{"formula": "Ba3Al2F12", "sg": "Pnnm", "case": "V_{F} center, site 4g at 0.04 0.86 0", "xc": "r²SCAN with HSE06 band edges", "(1+/0) charge transition level above the VBM [eV]": 7.13, "(1+/0) charge transition level below the CBM [eV]": 2.09, "(0/1−) charge transition level above the VBM [eV]": 8.48, "(0/1−) charge transition level below the CBM [eV]": 0.73}
{"formula": "(100)-oriented Ga4As3P surface", "sg": "P-43m", "case": "top layer a half-occupied layer of Ga, then 2 As, from the bulk band edges", "xc": "DFT (r2SCAN)", "E_vac − E_VBM [eV]": 4.81}
{"formula": "Cu3Ga3Te4Se2", "sg": "C2", "case": "N on Se's site, site 4c at 0.16 0.75 0.66", "xc": "r²SCAN+rVV10 with HSE06 band edges", "(0/1−) charge transition level above the VBM [eV]": 0.03, "(0/1−) charge transition level below the CBM [eV]": 1.28}
{"formula": "(100)-oriented half-Heusler ErPtSb surface", "case": "top layer ErSb, then Pt, from the bulk band edges", "xc": "hybrid DFT (HSE06)", "remark": "4f levels left out", "E_vac − E_CBM [eV]": 2.76}
{"formula": "rhombohedral LaAlO3", "case": "Ca_{La}–Ca_{La}", "xc": "DFT (r2SCAN)", "complex binding energy for Ca_{La}′ + Ca_{La}′ → (Ca_{La}–Ca_{La})′′ (isolated defects minus complex) [eV]": -0.16}
{"formula": "Cs2Sn(NH2)6", "sg": "P-3", "case": "Ba_{Cs} center, in equilibrium with the phases into which the crystal would decompose", "xc": "r²SCAN+rVV10 with HSE06 band edges", "E_form at the VBM (q = +1) [eV]": -2.32, "E_form at the VBM (q = -1) [eV]": 5.22}
{"formula": "alpha-Ta2C", "sg": "P-3m1", "case": "dilute Cu solute", "xc": "DFT (r2SCAN)", "remark": "it replaces Ta", "enthalpy of dissolution per solute atom at saturation [eV]": 2.76, "solute misfit volume [Å³ per solute atom]": -2.5}
{"formula": "BaAu2GeS4", "sg": "C2221", "case": "(010) surface, ending in Ba over 2 S, from the bulk band edges", "xc": "hybrid DFT (HSE06)", "E_vac − E_CBM [eV]": 1.86}